Computed values

Q: What does MS2 give for InGaAl₂O₆ (space group R3, #146) (R3 configuration, 88% heteroatomic pairs) (remark: doubtful: it includes the strain energy of another functional's geometry)?
A: The E_f is -2.52 eV/atom.

Q: What does PBE give for Nb3WSi8 (space group Immm)?
A: The E_f is -0.43 eV/atom.

Task: estimate the MACE-MPA-0 (machine-learned potential) result for Ta₄Al₃C₆ (space group P6₃/mmc, #194).
Answer: E_f -0.41 eV/atom

Q: What does PBE give for Cu₂S (copper(I) sulfide) (space group Pn3̄m, #224)?
A: The E_f is -0.09 eV/atom.
As measured, Cu2S (P21/c) has a formation enthalpy of -19 kcal/mol (crystalline, from alpha sulfur).

Q: What does rev-vdW-DF2 give for NiPdGeSi (space group Pm, #6) (remark: doubtful: it includes the strain energy of another functional's geometry)?
A: The E_f is -0.41 eV/atom.

Q: What does PET-OMat-S (machine-learned potential) give for SbVS₄ (space group P6̄m2, #187) (remark: doubtful: it includes the strain energy of another functional's geometry)?
A: The E_f is -0.27 eV/atom.

Task: estimate the BLYP result for ZrRu₆Si₆ (space group P6/mmm, #191).
Answer: E_f -0.26 eV/atom

Task: estimate the PBE result for LiPt₆Zn (space group P4/mmm, #123) (remark: doubtful: it includes the strain energy of another functional's geometry).
Answer: E_f -0.34 eV/atom

Task: estimate the SevenNet-l3i5 (machine-learned potential) result for Pb₂CGe (space group Cm, #8).
Answer: E_f 0.94 eV/atom

Q: What does PBEsol give for CdSmPd (space group P-62m)?
A: The E_f is -0.61 eV/atom.

Q: What does PET-OMat-S (machine-learned potential) give for NiCu2 (space group Fm-3m)?
A: The E_f is 0.44 eV/atom.

Task: estimate the r2SCAN result for In6N5P (space group P3m1).
Answer: E_f -0.05 eV/atom